Calculated properties

InSe$_{2}$ (space group C2/m) by r2SCAN => computed Kane energy of the transition across the least direct gap 0.02 eV